DFT results

Within DFT-PBE, Pb2Ge2Se3Te3 (Cm) is found to have an electronic density of states near the Fermi level (within about 0.2 eV) of 0.476 states/eV per atom.